Simulation summary

Compound	Case	Functional	Remark	O 1s binding energy relative to the average for oxygen in the defect-free film [eV]
low-density a-InGaZnO₄ model with ρ = 5.24 g·cm⁻³	O atom (neighbours Ga at 1.82 Å (which has 4 O), Ga at 1.85 Å (4 O), Ga at 2.01 Å (4 O); 2.6 Å from the defect) at interstitial H (charge -1; as H on metal; nearest metals Ga at 1.6 Å, In at 2.7 Å, Ga at 2.7 Å, Ga at 2.9 Å and Zn at 2.9 Å)	r2SCAN ΔSCF	not checked against measurements; a learned potential made the glass; usually not the lowest form at this charge; without the cell's charged background, about 0.2 eV higher per unit of positive charge	0.31